Simulation summary

compound  system  functional  remark  result
amorphous In-Ga-O with In:Ga = 1:2  O atom (neighbours Ga at 1.82 Å (which has 5 O), Ga at 1.85 Å (4 O), In at 2.09 Å (6 O); 3.66 Å from the defect) at interstitial H (charge -1; as H on metal; nearest metals Ga at 1.5 Å, Ga at 1.9 Å, Ga at 2.8 Å, In at 3.0 Å and Ga at 3.1 Å)  r2SCAN meta-GGA  such values missed their lab check; a learned potential made the glass; usually not the lowest form at this charge  C_Q(¹⁷O) 4.76 MHz; electric field gradient asymmetry parameter 0.38
amorphous Ga-Zn-O with Ga:Zn = 5:1  O atom (bonded to 3 Ga; 3.11 Å from the defect) at an O vacancy with two H 2.7 and 4.2 Å away (charge +2; as one H on metal and a hydroxyl; the missing O was bonded to 3 Ga; the metals nearest to the vacant site are Ga at 2.0 Å, Ga at 2.1 Å, Ga at 2.4 Å, Ga at 2.8 Å and Ga at 3.4 Å)  HSE06 on r2SCAN geometries  such values missed their lab check; a learned potential made the glass  C_Q(¹⁷O) 6.83 MHz